Simulation summary

crystal; system; functional; remark; net GPC (Rh, 100 °C) [atoms/nm²]; net GPC (Rh, 200 °C) [atoms/nm²]; net GPC (Rh, 300 °C) [atoms/nm²]; net GPC (Rh, 400 °C) [atoms/nm²]
thermal atomic layer deposition of rhodium on Rh(100) from (1,3-butadiene)(cyclopentadienyl)rhodium with NH3 as the co-reactant; doses: 10 Pa for 2 s then 100 Pa for 10 s, with 5 s purges; a mean-field microkinetic model on RPBE//rev-vdW-DF2 (worse than guessing on published processes); "this model missed its lab check; the precursor already loosens a ligand as it lands; the model has no sink for the precursor's carbon, so any that stays limits growth; saturation is unsure, as dense layers rebuild the surface; no growth of Rh, with solid C favoured; that may be false, as this functional puts deposition too far uphill"; 0.00; 0.00; 0.00; 0.00